## Ge (Fd-3m, #227), zirconium replacing germanium at the intrinsic stacking fault on the (111) plane, 0 charge state, referenced to the corresponding site in the bulk
PBEsol on rescaled r2SCAN geometries (VASP) results
remark: not checked against measurements; a lower structure may be missing
segregation energy in a hexagonally stacked layer 0.4 Å from the fault centre: -0.469 eV
segregation energy in a hexagonally stacked layer 2.9 Å from the fault centre: 0.128 eV
relative energy of the site with local cubic stacking at a distance of 3.7 Å from the middle of the fault: -0.479 eV

## gas-phase ion-pair formation e⁻ + Mo(PhEt)(CO)2 → Mo(CO)2⁻ + PhEt⁺ + e⁻, PhEt: ethylbenzene
ωB97M-V//ωB97X-D3(BJ) results
remark: not checked against measurements
thermochemical threshold at 0 K: 10.56 eV

## reaction Ti(N(CH3)2)2Cl2* → Ti(N(CH3)2)Cl2* + N(CH3)2* on Al-terminated Al3Ti(110)
RPBE//rev-vdW-DF2 results
remark: this method puts whole depositions too far uphill
reaction energy relative to isolated adsorbed species, without coadsorbate interactions: -0.45 eV

## β-Si3N4 (0001) with surface densities of 6.0 nm⁻² for NH2 and 6.0 nm⁻² for NH, N atom (in C9H17N2Zr; bonded to 2 C and Zr; accepting an H bond from N; one of 2 alike) of the adsorbed product of the step N-H* + ZrCp(NMe2)3 → N-Zr(C5H5)(NMe2)2* + HNMe2, at a coverage of 0.67/nm²
PBEsol ΔSCF on r2SCAN+rVV10 geometries results
remark: its lab check passed, but had no case like this; the product may have lower forms
N 1s core-electron binding energy (CEBE) from the adsorbate-free substrate's vacuum level on a scale anchored to one measured line: 402.03 eV
N 1s BE shift from the substrate signal: 1.48 eV

## a-InGaZnO4 at a low density of 5.24 g/cm³, O atom (bonded to 3 In and 1 Zn at 2.10 to 2.19 Å), pristine structure from quench run 2
r2SCAN with semicore states results
remark: such values missed their lab check; a learned potential made the glass
¹⁷O C_Q: 2.23 MHz

## an isolated pair of neutral W atoms, lowest electronic state found, head-on collision, by centre-of-mass energy
scalar-relativistic LDA results
remark: not checked against measurements; lacks spin-orbit coupling, which matters here
minimum interatomic separation R_min in a collision at 1 eV: 1.616 Å
minimum interatomic separation R_min in a collision at 3 eV: 1.583 Å
minimum interatomic separation R_min in a collision at 10 eV: 1.505 Å
minimum interatomic separation R_min in a collision at 30 eV: 1.374 Å
minimum interatomic separation R_min in a collision at 100 eV: 1.176 Å

## monoclinic HfO2 (P21/c), interstitial As
HSE06 results
remark: a lower state may be missing; the host's gap may be too narrow; this method missed its lab check
E(+3/+1) - E_VBM: 3.02 eV
E_CBM - E(+3/+1): 2.67 eV
E(+1/-1) - E_VBM: 4.18 eV
E_CBM - E(+1/-1): 1.51 eV
E(-1/-3) - E_VBM: 4.40 eV
E_CBM - E(-1/-3): 1.28 eV

## L12 Al3Lu
HSE06 results
remark: not checked against measurements
ρ₀λ product (constant mean free path approximation): 13.2 ×10⁻¹⁶ Ω m²